Calculated properties

Crystal, Symmetry, System, Theory, Calculated largest gap near EF [eV], Calculated ε(lowest unoccupied) − ε(highest occupied) [eV]
In6GaAlN8, Pm, "neutral N vacancy (site 6 of 8), 32-atom cell", r2SCAN+rVV10, 1.054, 0.000